Simulation summary

Bi2 F4 S1 (space group No. 136); r²SCAN shifted to the HSE06 gap; theoretical onset above band gap: 0.14 eV; onset of direct absorption at 10 per μm: 3.06 eV; direct absorption at 589 nm: 0.00 per μm; efficiency of an ideal solar cell 0.5 μm thick by direct absorption: 10.6 %
Li1 Na1 Se3 Zr1 (space group No. 11); r²SCAN shifted to the HSE06 gap; theoretical onset above band gap: 0.22 eV; onset of direct absorption at 10 per μm: 2.24 eV; direct absorption at 589 nm: 1.2 per μm; efficiency of an ideal solar cell 0.5 μm thick by direct absorption: 18.8 %
Au2 Br8 Sr1 (space group No. 97); r²SCAN+rVV10 shifted to the HSE06 gap; theoretical onset above band gap: 0.19 eV; onset of direct absorption at 10 per μm: 2.10 eV; direct absorption at 589 nm: 10 per μm; efficiency of an ideal solar cell 0.5 μm thick by direct absorption: 24.7 %
Mn1 Nb1 O6 Sr2 (space group No. 87); r²SCAN+U shifted to the HSE06 gap; theoretical onset above band gap: 0.60 eV; onset of direct absorption at 10 per μm: 3.16 eV; direct absorption at 589 nm: 0.00 per μm; efficiency of an ideal solar cell 0.5 μm thick by direct absorption: 10.4 %
Cu2 S3 Zr1 (space group No. 11); r²SCAN+rVV10 shifted to the HSE06 gap; theoretical onset above band gap: 0.07 eV; onset of direct absorption at 10 per μm: 2.16 eV; direct absorption at 589 nm: 6.7 per μm; efficiency of an ideal solar cell 0.5 μm thick by direct absorption: 29.5 %
Cs4Re6S13 (space group C2/c); r²SCAN+rVV10 shifted to the HSE06 gap; theoretical onset above band gap: 0.15 eV; onset of direct absorption at 10 per μm: 2.90 eV; direct absorption at 589 nm: 0.00 per μm; efficiency of an ideal solar cell 0.5 μm thick by direct absorption: 14.7 %
chalcopyrite GaAlAs₂; r²SCAN shifted to the HSE06 gap; theoretical onset above band gap: 0.06 eV; onset of direct absorption at 10 per μm: 2.99 eV; direct absorption at 589 nm: 0.55 per μm; efficiency of an ideal solar cell 0.5 μm thick by direct absorption: 18.7 %
Li2 Nb1 S4 V1 (space group No. 187); r²SCAN shifted to the HSE06 gap; theoretical onset above band gap: 0.39 eV; onset of direct absorption at 10 per μm: 1.39 eV; direct absorption at 589 nm: 17 per μm; efficiency of an ideal solar cell 0.5 μm thick by direct absorption: 11.7 %
Cu1 In5 Se8 (space group No. 5); r²SCAN+rVV10 shifted to the HSE06 gap; theoretical onset above band gap: 0.09 eV; onset of direct absorption at 10 per μm: 2.39 eV; direct absorption at 589 nm: 4.0 per μm; efficiency of an ideal solar cell 0.5 μm thick by direct absorption: 28.8 %
As2 Cs1 Mg4 Sb1 (space group No. 123); r²SCAN+rVV10 shifted to the HSE06 gap; theoretical onset above band gap: 0.19 eV; onset of direct absorption at 10 per μm: 3.12 eV; direct absorption at 589 nm: 1.5 per μm; efficiency of an ideal solar cell 0.5 μm thick by direct absorption: 20.9 %
Nd2 Rb2 Se6 Zr1 (space group No. 12); r²SCAN+rVV10 shifted to the HSE06 gap (remark: 4f levels left out); theoretical onset above band gap: 0.63 eV; onset of direct absorption at 10 per μm: 2.97 eV; direct absorption at 589 nm: 0.00 per μm; efficiency of an ideal solar cell 0.5 μm thick by direct absorption: 5.0 %
Hf1 Li2 Rb2 S4 (space group No. 12); r²SCAN shifted to the HSE06 gap; theoretical onset above band gap: 0.08 eV; onset of direct absorption at 10 per μm: 3.86 eV; direct absorption at 589 nm: 0.00 per μm; efficiency of an ideal solar cell 0.5 μm thick by direct absorption: 11.2 %